harmonic transition-state theory on optB88-vdW//rev-vdW-DF2 gives splitting of SiF2CH3* into co-products CH3* and SiF2* on the (110) face of molybdenum (remark: the same calculation in rev-vdW-DF2 missed its lab check on barriers) a log10 k_fwd (s⁻¹) at 200 °C of 5.7, a log10 k_fwd (s⁻¹) at 300 °C of 6.8, a log10 k_fwd (s⁻¹) at 400 °C of 7.6 and a log10 of the reverse reaction rate per site in s⁻¹ at unit coverages and 300 °C of 6.3.